First-principles data

hydroxylated α-Al2O3(0001), with 15.3 bridging OH per nm², reaction O-H* + O-AlEt2* → (O)2AlEt* + C2H6 (later ligand exchange; following O-H* + AlEt3 → O-AlEt2* + C2H6; the grafted Al is bonded to one O and one OH of the surface), 1.37 nm² cell by r2SCAN+rVV10 → H-C distance at the transition state (a bond that the reaction forms) 1.37 Å, Al-O distance at the transition state (a bond that the reaction forms) 2.20 Å, O-H distance at the transition state (a bond that the reaction breaks) 1.24 Å, Al-C distance at the transition state (a bond that the reaction breaks) 2.22 Å, lower bound on the transition state's imaginary frequency 1047 cm-1
(3 NH2 + 1 NH3) per 4 top Al atoms on AlN(0001), reaction N-H* + Hf(MeCp)2Me2 → N-Hf(MeCp)2Me* + CH4 (with that N pulled off the surface in the product's settled form, so that the unit has no bond to the surface; Hf(MeCp)2Me2 = dimethylbis(methylcyclopentadienyl)hafnium), 1.00 nm² cell by r2SCAN+rVV10 (remark: the polar slab has an unscreened field; the saddle covers only part of the step) → H-C distance at the transition state (a bond that the reaction forms) 1.23 Å, Hf-N distance at the transition state (a bond that the reaction forms) 4.01 Å, N-H distance at the transition state (a bond that the reaction breaks) 1.66 Å, Hf-C distance at the transition state (a bond that the reaction breaks) 2.42 Å, lower bound on the transition state's imaginary frequency 639 cm-1, zero-point correction to the transition-state energy (relative to the separated reactants) -0.05 eV